First-principles data

compound	case	functional	remark	harmonic wavenumber [cm-1]	harmonic wavenumber with D in place of H [cm-1]
amorphous SiO2 with 4.1 OH per nm²	band of the torsion of OH bonded to Si (one mode per cell) at the reacting site before the step O-H* + O-SiMe2(NMe2)* → (O)2SiMe2* + HNMe2 (earlier: SiMe2(NMe2)2 binds at O-H and loses NMe2 as HNMe2), 1.5 nm² cell	r2SCAN+rVV10	such values missed their lab check in r2SCAN+rVV10; one small patch, and a learned potential made the glass	891	641